## Ni2PtAg3Bi6 (R-3, #148), (0001) biaxial strain, ε = +1%
r2SCAN meta-GGA results
volume: 23.5 Å³ per atom

## MgBePb2P4 (I-4, #82)
PET-OMAD-S (machine-learned potential) results
shear modulus (Hill average): 27.13 GPa
Young's modulus (Hill average): 70.61 GPa
elastic constant C11: 78.94 GPa
elastic constant C12: 47.82 GPa
elastic constant C13: 47.34 GPa
elastic constant C33: 91.60 GPa

## GeC (germanium carbide) (P-6m2, #187)
DFT (PBEsol) results
computed band gap: 0.43 eV

## Cd4ZnSSe4 (R3m, #160)
MACE-MPA-0 (machine-learned potential) results
shear modulus (Hill average): 14.50 GPa
Young's modulus (Hill average): 39.20 GPa
elastic constant C11: 66.92 GPa
elastic constant C12: 32.94 GPa
elastic constant C13: 29.50 GPa
elastic constant C33: 78.37 GPa

## ScCu3 (Fm-3m, #225)
DFT-LDA results
volume: 13.2 Å³ per atom

## NaTlO2 (R3m, #160)
DFT (PBEsol) results
remark: without LO-TO splitting
highest zone-center phonon: 424 cm⁻¹

## SrCaPtAl (R3m)
SevenNet-l3i5 (machine-learned potential) results
remark: without LO-TO splitting
highest zone-center phonon: 295 cm⁻¹

## In2AlGaSe6 (P1, #1), pressure: 2 GPa
r2SCAN meta-GGA results
static dielectric constant: 10.3